PBEsol ΔSCF on r2SCAN+rVV10 geometries run on hydroxylated m-ZrO2(-111) slab with 4.5 bridge-bonded OH per nm² of surface, surface Zr atom (bonded to 6 O; 1.3 Å below the adsorbate-free surface's top heavy atom) beside reacted Cl2 (split into Cl (on Zr) and ClHO (with OH from the slab, on Zr)), coverage 0.75 per nm² (remark: its lab check passed, but had no case like this; its calibration, in a metal, may not carry over; other products may be lower; less sure for a transition metal in a compound) finished: Zr 3d5/2 core ionization energy (relative to the vacuum level of the surface with no adsorbate, calibrated using one experimental peak) = 186.15 eV